Compound	Space group	Method	Remark	Energy of mixing from Sn2S3Se and Sn2S3Te in the P21/m structure [meV/atom]
Sn4S6TeSe	Pm	HSE06	doubtful: it includes the strain energy of another functional's geometry	-1.385